First-principles data

Crystal, Case, Functional, Remark, Result
amorphous SiO2 surface with an OH density of 4.1 nm⁻², "reaction C3H9Si* + H2 → C3H10Si + H* at a full inhibitor layer of hexamethyldisilazane (bound by SiMe3(NHSiMe3) + H* → SiC3H9* + SiC3H11N; 2.8 per nm²), cell footprint 1.45 nm², gas pressure set to 10 Pa", transition-state theory on r2SCAN+rVV10, this method missed its lab check on layers' densities and losses; one patch of a glass that a learned potential made; the loss may only thin the layer; the slab has a lower form, "log10 of the net rate per site in s⁻¹, ignoring competing reactions (150 °C) -26.8; log10 of the net rate per site in s⁻¹, ignoring competing reactions (250 °C) -21.1; log10 of the net rate per site in s⁻¹, ignoring competing reactions (350 °C) -17.2; log10 of the net rate per site in s⁻¹, ignoring competing reactions (450 °C) -14.4"
"NH2/NH-terminated amorphous Si3N4 (4.3 NH2/nm², 4.3 NH/nm²)", "reaction N-H* + Ru(tmm)(CO)3 → N-Ru(CO)3(tmm·H)* (Ru(tmm)(CO)3 = tricarbonyl(trimethylenemethane)ruthenium) at a full inhibitor layer of acetic acid (bound by AcOH + NH2* → C2H3O2* + NH3; 4.3 per nm²), cell footprint 1.16 nm², gas pressure set to 10 Pa", transition-state theory on ωB97M-V//r2SCAN+rVV10, "not checked against measurements; its edge-sharing tetrahedra may be unusually reactive; one patch of a glass that a learned potential made; other bonds change too; the product can fall back, so it assumes a further step that takes 1 s; the slab has a lower form; with estimated vibrations", "log10 of the net rate per site in s⁻¹, ignoring competing reactions (150 °C) -26.7; log10 of the net rate per site in s⁻¹, ignoring competing reactions (250 °C) -21.7; log10 of the net rate per site in s⁻¹, ignoring competing reactions (350 °C) -19.5"